Computed values

formula & symmetry & functional & result \\
\hline
tetragonal MoCo$_4$Ta$_5$ & P4/mmm, #123 & DFT-HSE06 & calculated band gap 0.00 eV \\
CaPdGa2Ge & I4mm & DFT-r2SCAN & volume 19.1 Å³ per atom \\
tetragonal In$_2$Sc$_6$CN & P4/mmm, #123 & DFT-PBEsol & density of states within about 0.2 eV of the Fermi level 0.377 states/eV per atom \\
Mn2FeAl2B2 & Cmmm & DFT-r2SCAN & density of states within about 0.2 eV of the Fermi level 0.451 states/eV per atom \\